First-principles data

| Crystal | Symmetry | System | Theory | Remark | Theoretical band gap [eV] |
|---|---|---|---|---|---|
| BiSbSeTe$_{2}$ | Pm | +4.5% shear strain between [010] and [100] | HSE06@PBE | doubtful: the gap is so narrow that the bands may be crossed or inverted | 0.0 |